DFT results

Fe₃TlCd₂ (P4/mmm, No. 123) by DFT (PBEsol) → longitudinal speed of sound in a polycrystal 3.905 km/s, transverse speed of sound in a polycrystal 1.906 km/s, elastic Debye temperature 253.3 K
ZrPdCuIn (F-43m), on the lattice of TiPdCuIn by PET-OMat-S (machine-learned potential) → longitudinal speed of sound in a polycrystal 5.062 km/s, transverse speed of sound in a polycrystal 2.281 km/s, elastic Debye temperature 303.3 K
RbLi₃Ta₄O₁₂ (Im3̄, No. 204) by SevenNet-l3i5 (machine-learned potential) → longitudinal speed of sound in a polycrystal 5.879 km/s, transverse speed of sound in a polycrystal 3.686 km/s, elastic Debye temperature 533.6 K
Hf₅SnN₈ (F4̄3m, No. 216) by PET-OMAD-S (machine-learned potential) → longitudinal speed of sound in a polycrystal 5.966 km/s, transverse speed of sound in a polycrystal 3.312 km/s, elastic Debye temperature 466.9 K
CdPo (F4̄3m, No. 216) by DFT (PBEsol) → longitudinal speed of sound in a polycrystal 2.671 km/s, transverse speed of sound in a polycrystal 1.255 km/s, elastic Debye temperature 125.8 K
Mn₄Co₃Pd (P4/mmm, No. 123) by DFT (r2SCAN) → longitudinal speed of sound in a polycrystal 6.017 km/s, transverse speed of sound in a polycrystal 3.356 km/s, elastic Debye temperature 480.6 K
NaCl-type InP by PET-OMAD-S (machine-learned potential) → longitudinal speed of sound in a polycrystal 4.689 km/s, transverse speed of sound in a polycrystal 2.523 km/s, elastic Debye temperature 307.1 K; vs experiment: InP (F-43m): longitudinal speed of sound = 5.13 km/s, Debye temperature = 321 K; InP (zincblende, F-43m): transverse speed of sound = 3.1 km/s (300 K)
Hf3Pt (Pm-3n) by MACE-MPA-0 (machine-learned potential) → longitudinal speed of sound in a polycrystal 3.268 km/s, transverse speed of sound in a polycrystal 1.230 km/s, elastic Debye temperature 153.8 K
MnPt₃O₆ (Cmmm, No. 65) by DFT (PBEsol) (remark: not the ground state) → longitudinal speed of sound in a polycrystal 5.301 km/s, transverse speed of sound in a polycrystal 2.474 km/s, elastic Debye temperature 369.9 K
MoFe₃ (Pm3̄m, No. 221) by MACE-MPA-0 (machine-learned potential) → longitudinal speed of sound in a polycrystal 5.229 km/s, transverse speed of sound in a polycrystal 2.589 km/s, elastic Debye temperature 382.1 K
zincblende CdS (F4̄3m, No. 216) by Stillinger-Weber (force field) → longitudinal speed of sound in a polycrystal 4.913 km/s, transverse speed of sound in a polycrystal 2.937 km/s, elastic Debye temperature 331.6 K; vs experiment: CdS (P63mc): Debye temperature = 219 K; CdS (hexagonal, point group 6mm, P63mc): longitudinal speed of sound = 4500 m/s, or 4.5 km/s (single crystal, extensional mode), transverse speed of sound = 1.8 km/s (single crystal, shear mode)
YbPd₂ (Fd3̄m, No. 227) by DFT (PBEsol) → longitudinal speed of sound in a polycrystal 3.876 km/s, transverse speed of sound in a polycrystal 1.965 km/s, elastic Debye temperature 252.2 K
Mn₂Ir₄InAl (P4/mmm, No. 123) by DFT (r2SCAN) → longitudinal speed of sound in a polycrystal 4.905 km/s, transverse speed of sound in a polycrystal 2.592 km/s, elastic Debye temperature 353.4 K
Co7Sn (Fm-3m) by PET-OMat-S (machine-learned potential) → longitudinal speed of sound in a polycrystal 5.282 km/s, transverse speed of sound in a polycrystal 2.822 km/s, elastic Debye temperature 410.3 K
LiZrCu₄ (F4̄3m, No. 216) by PET-OMAD-S (machine-learned potential) → longitudinal speed of sound in a polycrystal 5.104 km/s, transverse speed of sound in a polycrystal 2.755 km/s, elastic Debye temperature 384.2 K
Cu (Fm3̄m, No. 225) by PET-OMat-S (machine-learned potential) → longitudinal speed of sound in a polycrystal 4.847 km/s, transverse speed of sound in a polycrystal 2.337 km/s, elastic Debye temperature 343.7 K; vs experiment: longitudinal speed of sound = 4.6 km/s (plate (bulk) velocity), transverse speed of sound = 2.26 km/s (mean value), Debye temperature = 344 K (fcc, 0 K, from elastic constants)